Calculated properties

Q: What does r2SCAN meta-GGA give for an In atom (bonded to 7 O; to 6 O without the defect; 3.54 Å from the defect) at interstitial H (charge -1; as a hydroxyl; nearest metals In at 2.6 Å, In at 2.6 Å, In at 2.6 Å, In at 2.8 Å and In at 3.1 Å) in amorphous In-Ga-O with In:Ga = 3:1 (remark: such values missed their lab check, which had only other elements; a learned potential made the glass; it may ionize in a larger cell; metals trap two of the electrons, and in HSE06 such forms are almost never as stable as charge +1; includes a lasting rearrangement of the glass)?
A: The QCC C_Q for In-115 is 156 MHz and the asymmetry parameter η of the electric field gradient tensor is 0.64.

Task: estimate the r²SCAN+rVV10 result for a Cl atom (in Cl3Ti; bonded to Ti) of the adsorbed product of the step TiCl4 → TiCl3* + Cl* on clean Rh(111) surface (1.01 nm⁻² coverage) (remark: the product may have lower forms).
Answer: r(Cl-Ti) 2.22 Å and Δz above the uppermost heavy atom of the adsorbate-free surface 3.6 Å

Q: What does transition-state theory on optB88-vdW//r²SCAN+rVV10 give for bis(cyclopentadienyl)ruthenium adsorbed on a full inhibitor layer of bis(dimethylamino)dimethylsilane (bound by SiMe2(NMe2)2 → SiC6H17N2* + ½ H2; 1.9 per nm²), less one molecule per cell, on clean Ru(0001) surface (surface cell area 1.57 nm²) (remark: not checked against measurements; it binds more strongly between the inhibitors; rates may be too high at low temperature; with estimated vibrations)?
A: The Arrhenius E_des for intact molecular desorption at 250 °C is 1.05 eV, the 150 °C rate constant for desorption as the intact molecule, as log10(k/s⁻¹) is 3.8, the 250 °C rate constant for desorption as the intact molecule, as log10(k/s⁻¹) is 6.2 and the 350 °C rate constant for desorption as the intact molecule, as log10(k/s⁻¹) is 7.8.

Q: What does HSE06 hybrid DFT give for a Cr substitutional on Si in beta-N4Si3 (remark: this method missed its lab check on levels)?
A: The full width at half maximum of the emission band at room temperature for electron capture at charge 0 is 0.74 eV.

Q: What does r²SCAN+rVV10 give for a neutral Sb atom on Si's site in H-terminated Si(001)-(2×1) under −1.5% biaxial strain (cell area 2.29 nm²)?
A: The change in the cell's outward dipole (with Sb in the second atomic layer, from the slab with Sb in the ninth atomic layer) is 0.43 e Å and the change in the cell's outward dipole (with Sb in the top atomic layer, without that site's H, from the slab with Sb in the ninth atomic layer) is 0.04 e Å.

Task: estimate the r2SCAN meta-GGA result for F on O's site next to F on O's site in alpha-quartz SiO2 [P3221] (charge 0, C1 symmetry, atom: the defect's F with the shorter distance to its nearest Si, with 1 Si as neighbours) (remark: the structure may be metastable in r2SCAN).
Answer: ωE (stiffest axis, all other atoms clamped) 748 cm-1, Einstein-oscillator wavenumber ν̃_E for one atom vibrating along its second-stiffest axis in an otherwise rigid lattice 281 cm-1 and lowest vibrational wavenumber from the single-atom partial Hessian (all other atoms frozen) 216 cm-1

Q: What does r2SCAN meta-GGA give for wurtzite-structure AlN with 33.3% of its cation sites occupied by Gd ((0001) film, εxx = εyy = +2%, single SQS cell (Al32Gd16N48)) (remark: not checked against measurements)?
A: The static dielectric constant perpendicular to c at fixed strain is 11.28 and the static relative permittivity εr along c at constant strain is 14.96.

Task: estimate the CCSD(T)//ωB97X-D3(BJ) result for gaseous Al(nPr)Cl2 (name: dichloro(propyl)aluminium) (remark: not checked against measurements).
Answer: electron affinity (adiabatic) 0.87 eV and first VDE of the corresponding monoanion 1.96 eV

Task: estimate the rev-vdW-DF2 result for CH2NH(a) → CH2(a) + NH(a), θ-CuAl2(001), Al termination (remark: this method missed its lab check).
Answer: Ea from the adsorbed reactant 1.45 eV and transition-state energy relative to the gas-phase reactant -1.09 eV

Q: What does r²SCAN ΔSCF on r²SCAN+rVV10 geometries give for a Br atom (bonded to 2 Zn of the surface) of reacted HBr (split into Br (on Zn) and H (on O)) on clean amorphous InGaZnO4 (0.86 nm⁻² coverage) (remark: not checked against measurements; one small patch, and a learned potential made the glass; other products may be lower)?
A: The ΔBE(Br 3d5/2) vs. Br bonded to H in HBr(g) is -2.43 eV, the initial-state component of the Br 3d5/2 binding energy shift with respect to Br bound to H in gaseous HBr is -0.05 eV and the Br 3d5/2 BE shift due to final-state effects, referenced to Br bound to H in HBr vapor is -2.38 eV.

Q: What does DD-PBE0 give for an interstitial O2 molecule in amorphous In-Ga-Zn oxide (In:Ga:Zn = 5:1:3) (at a site beside a void where it rests at charge 0 as a triplet O2 molecule, with O bonded to no metal, and O bonded to no metal) (remark: a learned potential made the glass; not checked against measurements, and a related check on crystals missed; one site in one model)?
A: The defect correlation energy U_eff is 0.40 eV.

Q: What does r²SCAN-D4//ωB97X-D3(BJ) give for the dissociation of gaseous Zn(SiH3)2 into Zn(SiH3) and SiH3 (remark: not checked against measurements)?
A: The bond dissociation energy (BDE) at 0 K is 2.69 eV.

Q: What does r²SCAN-D4/SMD//B3LYP-D4 give for Ge-Ge bond cleavage by H3PO4 in the germanium cluster model GeH2(GeH3)-GeH3 in water (3 additional explicit water molecules, 1 M etchant, direct pathway without adduct formation) (remark: this method missed its lab check; the change with temperature is unreliable; ωB97M-V's barriers for Ge and SiGe are far above those from measured etch rates)?
A: The log₁₀(k_TST/s⁻¹) per bond (80 °C, [etchant] = 1 M) is -13.3 and the log₁₀(k_TST/s⁻¹) per bond (160 °C, [etchant] = 1 M) is -10.3.

Task: estimate the r2SCAN meta-GGA result for one additional C atom incorporated in an amorphous W2N matrix (averaged over supercells, no ZPE correction) (remark: not checked against measurements; the glass itself settled at a site, which makes this unsure; a learned potential made the glass).
Answer: solution energy at the most stable site (per atom, from diamond) -0.77 eV

Task: estimate the optB88-vdW//r²SCAN+rVV10 result for dimethylbis(methylcyclopentadienyl)hafnium adsorbed on hydroxylated m-ZrO2(-111) with 4.5 bridging OH/nm² (surface cell area 1.33 nm²) (remark: not checked against measurements).
Answer: adsorption energy for molecular (undissociated) adsorption, negative if favourable -1.20 eV

Task: estimate the r2SCAN meta-GGA result for Pd in an interstitial position in wurtzite OZn.
Answer: nearest-neighbour Pd–O distance, charge state +3 2.02 Å, nearest-neighbour Pd–O distance, charge state +1 1.99 Å and nearest-neighbour Pd–O distance, charge state 0 2.02 Å